Calculated properties

Within RPBE//r2SCAN+rVV10, the etch step (*CH2)SiF2(CH3) + HF(g) → *CH3 + SiF3(CH3)(g) (HF breaking the last Si-C back bond) on α-cristobalite SiO₂(101) at a single-silanol coverage of 4.9 groups/nm² (A_cell = 1.63 nm²) (remark: r2SCAN+rVV10 missed its lab check on barriers) is found to have an activation barrier (from the adsorbed state) of 1.96 eV, a transition-state energy (relative to the separated reactants) of 1.65 eV and a reverse barrier (from the adsorbed products) of 3.02 eV.
The etch step (*O)(*Si)(*SiH)SiH + HCl(g) → (*O)(*Si)SiHCl + *SiH2 (HCl breaking the Si-Si dimer bond; O inserted in one of its back bonds) on (2×1)-reconstructed Si(100) carrying one H on every dimer atom (1.18 nm² slab cell) was studied in ωB97M-V//r2SCAN+rVV10 (remark: r2SCAN+rVV10 missed its lab check on barriers), where its activation barrier (from the adsorbed state) equals 1.73 eV, its transition-state energy (relative to the separated reactants) equals 1.44 eV and its reverse barrier equals 2.82 eV.